DFT results

Crystal  Space group  System  Theory  Remark  Result
(110)-oriented Ag₅Ga₄ surface  I4/mmm, #139  14.0 Å thick  HSE  -  electron work function 4.32 eV
LiH₃Se₂O₆  P1, #1  point defect Seᵢ (q = 0), 72-site supercell, all Δμ = 0 relative to the elemental phases  optB88-vdW  doubtful: it includes the strain energy of another functional's geometry  E_form 1.99 eV
Cd₃Hg₃S₅Se  P1, #1  point defect Al_Hg (site 1 of 3), substitution level 1/9  vdW-DF-cx  doubtful: it includes the strain energy of another functional's geometry  substitution energy E_sub -1.43 eV
FePt₄Pd₄  I4/mmm, #139  -  GGA-PBEsol  -  V/N 14.5 Å³ per atom